Simulation summary

We ran SevenNet-0 (machine-learned potential) on Zn4SO3 (P-43m) and found that its mean atomic volume is 14.1 Å³/atom.
We ran HSEsol on a phosphorus atom occupying a sulfur lattice site in a sheet of Ge2SSe (12.5% P-doped, at an in-plane biaxial strain of -1.2%) and found that its computed width of the largest electronic gap close to EF is 1.058 eV, its computed electronic gap between occupied and empty levels is 0.000 eV, its net spin magnetic moment per cell is 1 μ_B and its highest spin moment of any atom is 0.109 μ_B.
We ran PBE0@PBE on Ga3PAs2 (P3m1) and found that its computed band gap is 2.36 eV.
When the (0 0 1) face of sodium antimonite (C2/c) (t_film = 4.4 Å) is calculated with HSE06@PBE, the computed minimum direct band gap is 3.673 eV.
We ran AM05 on Pb substituting for Cu in CuAl (P-6m2) (1 in 18) and found that its mean density of states in a window of roughly ±0.4 eV centred on EF is 0.324 states/eV per atom.
We ran LDA on Zr2Sc4VTe2 (Amm2) and found that its mean density of states in a window of roughly ±0.4 eV centred on EF is 0.838 states/eV per atom and its formation energy referenced to the P-62m phases of Zr6VTe2 and Sc6VTe2 is -28.95 meV/atom.
When the (1 0 0) face of NbTiO4 (P-42_1m) (t_film = 7.0 Å) is calculated with MACE-MPA-0 (machine-learned potential), the surface formation energy is 0.65 J m⁻².
We ran PW91 on the (1 1 0) face of hawleyite (cadmium sulphide) (t_film = 8.4 Å) and found that its ionization potential is 6.13 eV. Experiment gives CdS (phase not stated) an ionisation energy of 6.7 eV (single crystal, (110) face, 1x1 surface).
When a sodium atom occupying a zirconium lattice site (site 2 of 2) in Ta2Zr3C5 (C2/m) (1 out of 9) is calculated with r²SCAN (remark: doubtful), the substitution energy is 4.50 eV.
When a phosphorus atom occupying a sulfur lattice site in Mo2SSe3 (P3m1) (1 out of 4) is calculated with PBE+D3(BJ), the substitution energy is 1.55 eV.
We ran PBE+D3(BJ) on PdTa2S4Se2 (C2/m) and found that its formation energy from the elements is -0.86 eV per atom.
When a (001) thin film of indium(III) arsenide (thickness ≈ 14 Å, N substituted for the outermost As) is calculated with PBE, the work function is 4.49 eV.
We ran HSE06 on a chlorine atom occupying a sulfur lattice site (site 1 of 2) in Ga2SeS (R3m) (1 out of 8) and found that its computed width of the largest electronic gap close to EF is 0.606 eV and its computed electronic gap between occupied and empty levels is 0.000 eV.
We ran PBEsol on ZrCr2N3 (Fmmm) and found that its unit-cell parameter a is 4.325 Å, its b is 4.334 Å and its cell parameter along the c axis is 12.59 Å.
We ran HSE03 on a neutral strontium vacancy (next to 3 Se and 3 Te) in Sr3SeTe2 (P-6m2) (24 atoms per supercell) (remark: doubtful: the moment doesn't fit the electron count, so bands are partly filled on this k-mesh) and found that its computed width of the largest electronic gap close to EF is 2.360 eV, its computed electronic gap between occupied and empty levels is 0.000 eV, its net spin magnetic moment per cell is 0.998 μ_B and its highest spin moment of any atom is 0.233 μ_B.
We ran PBE on the (1 1 0) face of aluminum nitride (F-43m) (t_film = 6.2 Å) (remark: doubtful: it includes the strain energy of another functional's geometry) and found that its surface formation energy is 2.26 J m⁻².
We ran PBEsol on the (010) surface of TiSi (Cmmm) (8.4 Å film) and found that its mean density of states in a window of roughly ±0.2 eV centred on EF is 0.903 states/eV per atom.
We ran PBE+D3(BJ) on a 2D slab of Bi2Sb2S3Te3 (Cm) (2-layer-thick film) and found that its electron affinity is 4.62 eV.
We ran LDA on the (1 0 0) face of In3P2Sb (I-4m2) (t_film = 4.3 Å) and found that its ionization potential is 4.92 eV.
When Al4TaTi (Amm2) is calculated with PBEsol, the mean density of states in a window of roughly ±0.4 eV centred on EF is 0.434 states/eV per atom.
We ran LAK on Ag substituting for Pt in YPtBi (F-43m) (1 in 8) and found that its computed electronic gap between occupied and empty levels is 0.000 eV.
We ran r²SCAN on a neutral palladium vacancy in PdRuSi4 (R-3m) (24 atoms per supercell) and found that its mean density of states in a window of roughly ±0.4 eV centred on EF is 0.336 states/eV per atom.
When IrTiSi2 (P2_1/m) is calculated with PBEsol, the mean density of states in a window of roughly ±0.2 eV centred on EF is 0.538 states/eV per atom.
When Ba2TiNbO6 (P4/mmm) is calculated with SevenNet-0 (machine-learned potential), the formation energy from the elements is -2.97 eV per atom.
We ran r²SCAN on the (1 1 1) face of L12 Pt3Mn (t_film = 6.8 Å) and found that its work function is 5.18 eV.
We ran MACE-MPA-0 (machine-learned potential) on GaAlSc2O6 (R3) and found that its polycrystalline shear modulus in the Voigt-Reuss-Hill approximation is 87.39 GPa, its E_VRH is 224.7 GPa, its highest Γ-point phonon frequency of the simulation cell is 654.8 cm⁻¹, its formation energy referenced to the R3c phases of ScAlO3 and ScGaO3 is 4.036 meV/atom, its Poisson's ratio (Hill) is 0.286 and its polycrystalline P-wave velocity is 8.075 km s⁻¹.
When an aluminum atom occupying a silicon lattice site (site 1 of 5) in PbSi5C6 (P3m1) (1 out of 15) is calculated with PBEsol, the unit-cell parameter a is 3.180 Å, the cell parameter along the c axis is 15.86 Å, the average nearest-neighbor distance at the 4-coordinate dopant site is 2.027 Å and the ΔV_atom/V_atom is 0.487 %.
We ran PBEsol on the (110) surface of RuGe (Pm-3m) (12.9 Å film) and found that its work function is 4.88 eV.
When KAu4Sn2 (I4/mcm) is calculated with PBE, the mean density of states in a window of roughly ±0.4 eV centred on EF is 0.342 states/eV per atom.
We ran PBE on InGa5N6 (P3m1) and found that its computed width of the largest electronic gap close to EF is 0.707 eV and its computed electronic gap between occupied and empty levels is 0.707 eV.
We ran PBE on AlCo2Si2 (P-3m1) and found that its mean atomic volume is 12.4 Å³/atom.
When LaB4C2 (Amm2) is calculated with revPBE, the mean density of states in a window of roughly ±0.4 eV centred on EF is 0.197 states/eV per atom.